First-principles data

Within DFT-HSE06, gadolinium replacing carbon (Gd_C) in 4H-silicon carbide (substitutional site 2a, coordination number 4 with Si ligands, mean bond length at the site 1.89 Å) is found to have a nearest-neighbour Gd–C distance, charge state +5 of 2.51 Å, a gadolinium displacement from the lattice site in the +5 charge state of 1.00 Å, a nearest-neighbour Gd–C distance, charge state +4 of 2.49 Å, a gadolinium displacement from the lattice site in the +4 charge state of 0.99 Å, a nearest-neighbour Gd–Si distance, charge state +3 of 2.36 Å and a gadolinium displacement from the lattice site in the +3 charge state of 1.00 Å.